Computed values

Q: What does HISS give for a W interstitial in monoclinic hafnium dioxide (total magnetic moment 0 μB for q = 0 and 1 μB for q = -1) (remark: the spin is unsure; a lower electronic state was found; such values missed their lab check)?
A: The vertical photoionization energy (electron release from charge -1) is 1.87 eV.